## GaN, gallium vacancy, -2 charge state, S = 1/2, symmetry close to Cs
PBEsol on HSE06 geometries results
combined contribution of all gallium atoms to the net spin magnetisation: 0.01 electrons
combined contribution of all nitrogen atoms to the net spin magnetisation: 0.99 electrons

## InGaZnO4 (P2/m), Li on Zn's site, Ga and Zn ordered in rows, charge 0, spin 1/2, about C1 symmetry
hybrid DFT (HSE06) results
combined contribution of all gallium atoms to the net spin magnetisation: -0.01 electrons
combined contribution of all indium atoms to the net spin magnetisation: 0.00 electrons
combined contribution of all lithium atoms to the net spin magnetisation: -0.01 electrons
combined contribution of all oxygen atoms to the net spin magnetisation: 1.02 electrons
combined contribution of all zinc atoms to the net spin magnetisation: 0.00 electrons